Simulation summary

compound, system, theory, remark, stable charge across the gap of Si0.75Ge0.25 [e]
SiO2/Si0.75Ge0.25(001) strained to Si, "Si dangling bond (backed by two Si and one Ge, a centre of the Pb family) with added CH3 near the interface, Si0.75Ge0.25 side of interface 1, d = 0.9 Å", DFT (r2SCAN), one site in one model; shallow levels aren't counted; a lower structure may be missing; its depth differs with its charge, 0.00